Calculated properties

1. Ca2ZnCd3Ga2Al2 (space group C2): r²SCAN average bond length from Zn to its 5 closest atoms 2.646 Å, average bond length from Cd to its 5 closest atoms 2.751 Å